DFT results

According to r²SCAN, Zr3Sc2Zn (space group P4/mmm) has a formation energy of -0.07 eV per atom.

According to r2SCAN+SOC, Ti2MoC2Si (space group P3m1) has a formation energy of -0.66 eV per atom.

At the optB88-vdW level, LaZn2Ge2 (space group P-3m1) shows a formation energy of -0.41 eV per atom.

At the MACE-MPA-0 (machine-learned potential) level, Ge2BiAsTe5 (space group Cm) shows a formation energy of -0.08 eV per atom.